DFT results

Compound & Symmetry & Case & Method & Remark & Result \\
\hline
Fe4Co5Al3 & Imm2 & - & r2SCAN meta-GGA & - & magnetic moment 1.38 μB/atom \\
RhNi$_{3}$ & No. 139 & - & optB86b-vdW & - & magnetic moment 0.64 μB/atom \\
Ti$_{6}$PtNiSi$_{8}$ & No. 6 & - & HSE06 hybrid DFT & - & density of states within about 0.4 eV of the Fermi level 0.433 states/eV per atom \\
AlB2-type MgB$_{2}$ & - & Ti substituting for Mg, 1/8 substitution & r2SCAN meta-GGA & - & substitution energy -2.18 eV \\
Ga$_{2}$AlP$_{3}$ & No. 156 & In substituting for Al (site 1 of 2), 1/8 substitution & GGA-PBEsol & - & substitution energy 0.89 eV \\
V$_{4}$Co$_{5}$ & No. 139 & - & r2SCAN meta-GGA & - & volume 11.3 Å³/atom \\
Ti$_{2}$Se$_{3}$ & No. 11 & (010) slab, 8.8 Å thick film & r2SCAN+D3(BJ) & - & density of states within about 0.2 eV of the Fermi level 0.513 states/eV per atom \\
Mg4AuCu2Ga & C2/m & - & SOGGA & - & density of states within about 0.4 eV of the Fermi level 0.293 states/eV per atom \\
Ta$_{3}$O$_{7}$F & No. 65 & - & HSE06 hybrid DFT & - & calculated widest gap near the Fermi level 3.791 eV; calculated gap between filled and empty levels 3.791 eV \\
PdAu$_{4}$Ag$_{4}$ & No. 139 & (001) slab, 8.0 Å thick film & HSEsol & doubtful: the k-mesh, or the interpolation on it, may be too coarse & density of states within about 0.2 eV of the Fermi level 0.243 states/eV per atom \\
Pb$_{4}$SnSSe$_{4}$ & No. 160 & (11$\bar{2}$0) slab, 8.5 Å thick film & revTPSS & doubtful: it includes the strain energy of another functional's geometry & surface energy 0.31 J/m2 \\
Ge$_{2}$Si$_{3}$C$_{3}$ & No. 6 & neutral Ge vacancy (site 1 of 2), 32 atoms/cell & GFN1-xTB (tight binding) & doubtful: it relaxed to a cell whose proportions differ from the given one's by over 8% & density of states within about 0.4 eV of the Fermi level 0.095 states/eV per atom \\
TiPtNi$_{3}$Al$_{5}$ & No. 1 & neutral Ni vacancy (next to 8 Al, 2 Ni and 2 Pt), relative to the pure elements, supercell of 30 atoms & vdW-DF-cx & doubtful: it includes the strain energy of another functional's geometry & formation energy 1.17 eV \\
2H-ScCuO$_{2}$ & - & Mo substituting for Sc, 1/8 substitution & r2SCAN meta-GGA & doubtful & largest spin moment on one atom 1.928 μB \\
Pd$_{14}$InSb & No. 123 & neutral Sb on the Pd site (site 2 of 5), 32 atoms/cell & HSE06 hybrid DFT & - & density of states within about 0.4 eV of the Fermi level 0.531 states/eV per atom \\
Au$_{4}$In$_{2}$SnSb & No. 25 & - & GGA-PBEsol & - & formation energy -0.17 eV/atom \\